Calculated properties

With PET-OMat-S (machine-learned potential), we obtain for TiIrRhIn in I-4m2 (remark: without LO-TO splitting) a highest-frequency Γ mode without LO–TO splitting of 233 cm^-1.
Calculations on BaPt2Zn2 in No. 139 with HSE06 (remark: without LO-TO splitting) yield a highest-frequency Γ mode without LO–TO splitting of 166 cm^-1.
With HSE06, we obtain for LiO8 in No. 8 (external pressure of 3 GPa) (remark: doubtful: it relaxed to a cell whose proportions differ from the given one's by over 8%; without LO-TO splitting) a highest-frequency Γ mode without LO–TO splitting of 1630 cm^-1.
Calculations on Sc2PBi in No. 194 (+1% biaxial strain parallel to (11-20)) with r2SCAN (remark: without LO-TO splitting) yield a highest-frequency Γ mode without LO–TO splitting of 301 cm^-1.